First-principles data

Task: estimate the N12 result for a neutral v_Ag center (site 3 of 3) in Ag3CuIn8 [P422] (24-atom supercell).
Answer: density of states N(E) averaged over approximately E_F ± 0.4 eV 0.412 states/eV per atom